Computed values

compound & functional & result \\
\hline
a Σ17(410) grain boundary in Cu with C in hole 2 and C for its roomy atom and S for its tight atom & r2SCAN & segregation energy per point defect -1.33 eV; γGB -1.45 J/m²; grain boundary expansion 1.46 Å; RA product 1.237 fΩ m² \\
(20-21) ruthenium grain boundary containing an interstitial oxygen impurity in cavity 1 & r2SCAN & segregation energy per point defect -1.24 eV; γGB 0.19 J/m²; grain boundary expansion 0.386 Å; RA product 0.823 fΩ m² \\
Σ3(111) twin boundary in molybdenum with sulfur atoms occupying interstitial positions 1 and 3 & r2SCAN & segregation energy per point defect -2.20 eV; grain boundary expansion 1.89 Å \\
Mo Σ13(510) GB with interstitial C at site 1 and substitutional C at the large-volume site & r2SCAN & segregation energy per point defect -0.59 eV; γGB 1.21 J/m²; grain boundary expansion 1.05 Å \\
(110) twist grain boundary (Σ = 3) of Cu with O inserted interstitially in cavity 1 & r2SCAN & segregation energy per point defect -0.77 eV; grain boundary expansion 0.474 Å \\
(10-15) ruthenium grain boundary containing an interstitial sulfur impurity in cavity 1 & r2SCAN & segregation energy per point defect -2.13 eV; γGB 0.87 J/m²; grain boundary expansion 0.542 Å; RA product 0.629 fΩ m² \\
S-doped Cu Σ5(210) GB (tight-site substitution, 2× cell) & r2SCAN (VASP, on a learned potential's structure, coarse mesh) & segregation energy per point defect -1.05 eV; γGB 0.42 J/m² \\
(10-11) ruthenium grain boundary containing an interstitial carbon impurity in cavity 2 & r2SCAN & segregation energy per point defect -0.73 eV; γGB -0.31 J/m²; grain boundary expansion 0.479 Å; RA product 0.744 fΩ m² \\
Σ13(510) grain boundary in Mo with O at interstitial sites 1 and 2 & r2SCAN & segregation energy per point defect -2.49 eV; grain boundary expansion 0.653 Å \\
Σ5 (100) twist boundary in copper with the atom at the spacious site removed & HSE06 (our DFT code, on a learned potential's structure, mesh ang: 32) & segregation energy per point defect -0.8 eV; γGB 0.912 J/m² \\
Cu Σ11(113) GB + C_i (site 1) + C_i (site 3) in a ×3 cell & PET-MAD (a learned potential) & segregation energy per point defect -0.53 eV; γGB -0.19 J/m²; grain boundary expansion 0.522 Å \\
Ru Σ7(0001) twist grain boundary with O at interstitial site 1 and P substituted at the loose site & r2SCAN (VASP, on a learned potential's structure, coarse mesh) & segregation energy per point defect -1.39 eV; γGB 0.24 J/m² \\
3-fold supercell of the tungsten Σ3(112) grain boundary with fluorine and silicon at interstitial positions 1 and 3, respectively, and sulfur replacing the compressed host atom & r2SCAN (our DFT code, on a learned potential's structure, mesh ang: 32) & segregation energy per point defect -0.21 eV \\
a Σ27(115) grain boundary in Co with O in hole 1 & r2SCAN (our DFT code, mesh ang: 32) & segregation energy per point defect -1.04 eV; γGB 0.17 J/m² \\
a Σ11(113) grain boundary in Mo with its roomy atom taken out and its tight atom taken out & r2SCAN & segregation energy per point defect -3.03 eV; γGB 2.045 J/m²; grain boundary expansion 0.302 Å; RA product 0.833 fΩ m² \\
Σ11(332) copper grain boundary with carbon occupying interstice 1 and oxygen replacing the host atom at the spacious site & r2SCAN (our DFT code, on a learned potential's structure, coarse mesh) & segregation energy per point defect -0.93 eV \\
Σ3(111) Ir GB with O inserted in cavity 2 & r2SCAN & segregation energy per point defect -1.66 eV; γGB -3.96 J/m²; grain boundary expansion 1.25 Å; RA product 0.705 fΩ m² \\
Σ13(134) molybdenum grain boundary containing a monovacancy at the compressed site, C substituted at the spacious site and one O atom in interstitial void 3 & PET-MAD (a learned potential, relaxed ang: 5) & segregation energy per point defect -1.38 eV; γGB 0.77 J/m²; grain boundary expansion 1.10 Å \\
Co Σ11(113) grain boundary with S substituted at the tight site & r2SCAN & segregation energy per point defect -0.35 eV; grain boundary expansion 1.30 Å \\
a Σ11(332) grain boundary in Ir with Cl for its roomy atom and Cl for its tight atom & r2SCAN (VASP, on a learned potential's structure, cutoff ev: 450, mesh ang: 32) & segregation energy per point defect -2.73 eV \\
Σ3(111) grain boundary in Co with substitutional N at the tight site (4-fold supercell) & r2SCAN (our DFT code, mesh ang: 32) & segregation energy per point defect 0.85 eV; γGB 0.79 J/m² \\
a Σ3(112) grain boundary in Rh with S in hole 1 and Cl in hole 3 & HSE06 (our DFT code, on a learned potential's structure, mesh ang: 21) & segregation energy per point defect -1.12 eV; γGB -0.99 J/m² \\
Σ13(134) grain boundary in rhodium with sulfur segregated to interstitial site 3 & r2SCAN & segregation energy per point defect -2.60 eV; γGB 0.48 J/m²; grain boundary expansion 0.606 Å; RA product 0.442 fΩ m² \\